- Au$_3$Sb$_2$ (11$\bar{2}$0) [#166], d$_{slab}$ = 4.0 Å: LDA (remark: doubtful: it includes the strain energy of another functional's geometry) surface energy 0.9 J/m2